First-principles data

ZrCuSiAs in #129, r2SCAN structure
functional: PBEsol
ρλ along the a axis at constant λ: 24.6 ×10⁻¹⁶ Ω m²
ρ₀λ product along c (constant mean free path approximation): 55.5 ×10⁻¹⁶ Ω m²
ρλ product (constant mean free path, from the direction-averaged conductivity): 30.2 ×10⁻¹⁶ Ω m²

hydroxylated monoclinic ZrO2(-111), with 4.5 bridging OH per nm², butylphosphonic acid adsorbed, 1.33 nm² cell
functional: ωB97M-V//r²SCAN+rVV10
remark: not checked against measurements; includes a rearrangement of the surface
molecular adsorption energy, E(surface + molecule) − E(surface) − E(molecule): -2.45 eV

porous low-k organosilicate glass (SiCOH) with two methyl groups per three Si atoms (simulated as Si$_{27}$C$_{18}$O$_{45}$H$_{54}$), reaction Si-CH3 + HF → Si-F + CH4 of one molecule with one Si-CH3 bond, at one 1.84 Å bond picked for a low product, with the attacked Si bonded to 3 O and 1 C, and the leaving C to 3 H and 1 Si at angles of 109°, 111° and 113° to the bond
functional: r²SCAN on r²SCAN+rVV10 geometries
remark: the same calculation in r2SCAN+rVV10 missed its lab check on reaction energies; the glass is a bond-switching model
reaction energy E$_{rxn}$ (w.r.t. the isolated molecule and bare glass, by-product outgassed, negative if downhill): -1.82 eV

Ga$_{2}$O$_{3}$ with an amorphous structure, O atom (neighbours Ga at 1.86 Å (which has 3 O), Ga at 1.88 Å (4 O), Ga at 1.90 Å (5 O); 2.98 Å from the defect) at an O vacancy (charge +1; the missing O was bonded to 4 Ga; nearest metals Ga at 1.8 Å, Ga at 2.2 Å, Ga at 2.2 Å, Ga at 2.3 Å and Ga at 3.4 Å)
functional: LAK on r²SCAN geometries
remark: a learned potential made the glass; this form is never the stable one in HSE06
atomic s spin population ρ$_{s}$ in the PAW sphere: 0.004 electrons
p-orbital spin population in the atom's PAW sphere: 0.056 electrons

borophosphosilicate glass (Si$_{28}$B$_{6}$P$_{4}$O$_{75}$, B:P:Si = 3:2:14), reaction B-O + H2 → B-H + H-O of one molecule with one B-O bond, at one 1.37 Å bond picked as typical, with the attacked B bonded to 3 O, and the leaving O to 1 B and 1 Si at an angle of 138° to the bond, in the product
functional: r²SCAN+rVV10
remark: the glass is a bond-switching model
separation between the B under attack and the departing O: 2.45 Å
d(B–H) between the attacked atom and the attacking atom from the molecule: 1.20 Å
distance between the molecule's attacking and transferred hydrogen atoms: 3.15 Å
distance between the leaving O and the transferred H: 0.97 Å

CaAu in #63, r2SCAN structure, axes a < c < b
functional: r²SCAN + SOC
ballistic conductance per unit area across the (111) plane: 0.552 ×10¹⁵ S/m²

clean Si0.5Ge0.5(001)-2×1, reaction SiH3CH3(g) → SiH2CH3* + H* (dissociative adsorption) at the two atoms of one dimer (bare Si and bare Si), 2.46 nm² cell
functional: transition-state theory on HSE06-D3(BJ)//r²SCAN+rVV10
remark: r2SCAN+rVV10 missed its lab check on barriers; one random arrangement of the alloy
log10 of the rate constant in s⁻¹ from the adsorbed state at 800 °C: 11.0
log10 of the rate constant in s⁻¹ from the adsorbed state at 1000 °C: 11.2

aqueous cleavage of the Zn-O bond of Zn(OH)(H2O)2-OGa(OH)2(H2O) (a cluster model of an oxide of In, Ga, Zn or Sn, such as IGZO or ITO) by H2O2 (keeping its O-O bond), 3 further explicit waters, etchant at 1 mol/L, a path on which the metal first binds the new group
functional: B3LYP-D4/C-PCM
remark: this method missed its lab check; the metal has fewer neighbors than in many solids, so may react far more easily than its film; the metal may hold too few waters; ωB97M-V's barriers on metals are below measured ones; forms with a further bridge, which can be much lower, were left out
Gibbs free energy rise ΔG (25 °C, between the two barrier-defining points of ωB97M-V): 13.7 kJ mol⁻¹

EI fragmentation FeH$_{2}$(CO) + e⁻ → [CO]⁺ + FeH$_{2}$ + 2e⁻ (gas phase)
functional: CCSD(T)//ωB97X-D3(BJ)
remark: not checked against measurements; a ground state's spin is unsure
thermochemical threshold at 0 K: 14.40 eV

amorphous InGaO_x (In/Ga = 3/1), In atom (with a share of the trapped electrons; neighbours O at 2.08, 2.12, 2.27 and 2.29 Å; nearest metal In at 3.04 Å; 1.71 Å from the defect) at an O vacancy (charge 0; the missing O was bonded to 3 In; nearest metals In at 1.7 Å, In at 2.0 Å, In at 2.1 Å, In at 3.7 Å and In at 3.7 Å)
functional: HSE06 ΔSCF on r²SCAN geometries
remark: not checked against measurements; a learned potential made the glass; the structure isn't a minimum in HSE06; it may ionize in a larger cell
ΔE$_{B}$(In 3d) with respect to the pristine-film In average: -0.55 eV

an isolated pair of neutral H and Rb atoms, lowest electronic state found, relative to the separate atoms
functional: scalar-relativistic r²SCAN
remark: not checked against measurements
interaction energy ΔE$_{int}$ at 0.25 Å: 485.3 eV
interaction energy ΔE$_{int}$ at 0.3 Å: 329.4 eV
interaction energy ΔE$_{int}$ at 0.35 Å: 236.6 eV
interaction energy ΔE$_{int}$ at 0.4 Å: 176.4 eV
interaction energy ΔE$_{int}$ at 0.45 Å: 134.4 eV
interaction energy ΔE$_{int}$ at 0.5 Å: 103.6 eV

4H-SiC in P63mc, As on Si's site next to a vacancy of C, 4H polytype, charge 0, spin 1/2, on the hexagonal site of Si and the quasi-cubic site of C, about Cs symmetry, nucleus: Si with 4 C at 1.88 to 1.89 Å, 3.05 Å from the atom with the most spin
functional: r²SCAN on HSE06 geometries
Voronoi spin population of the atom: 0.017 electrons

an isolated pair of neutral Rb and Ba atoms, lowest electronic state found, the interaction energy over the bare nuclei's repulsion
functional: scalar-relativistic r²SCAN
remark: not checked against measurements
interatomic screening function at 0.35 Å separation: 0.0945
interatomic screening function at 0.4 Å separation: 0.0739
interatomic screening function at 0.45 Å separation: 0.0593
interatomic screening function at 0.5 Å separation: 0.0487
interatomic screening function at 0.6 Å separation: 0.0341
interatomic screening function at 0.7 Å separation: 0.0236

Pca2₁ Hf$_{0.5}$Zr$_{0.5}$O$_{2}$ with 6.25% Ga on cation sites, compensated by vacancies on 1.56% of O sites, (001) film at +1% biaxial strain, one quasi-random Hf15Zr15Ga2O63 cell
functional: r²SCAN+rVV10
density: 7.968 g/cm³
effective polar-mode frequency: 283 1/cm

gaseous Ti(SiCl3)Cl3
functional: ωB97X-D3(BJ)
permanent dipole moment: 1.36 D

bare W(110) surface relative to amorphous SiO$_{2}$ with 4.1 OH nm⁻², initial uptake of (cyclopentadienyl)tris(dimethylamido)hafnium after the inhibitor butanal (100 Pa; a full layer wherever it stays), precursor at 10 Pa
functional: transition-state theory on r²SCAN+rVV10 (no better than guessing on published processes)
remark: this method missed its lab check on sticking probabilities; first steps on ideal surfaces, not a film's selectivity; one patch of a glass that a learned potential made; the slab has a lower form; this approach missed its lab check on selectivity; uptake on W(110) may be too low
log10[uptake rate on W(110) / uptake rate on SiO$_{2}$] at 150 °C: -25.2
log10[uptake rate on W(110) / uptake rate on SiO$_{2}$] at 250 °C: -22.5
log10[uptake rate on W(110) / uptake rate on SiO$_{2}$] at 350 °C: -20.6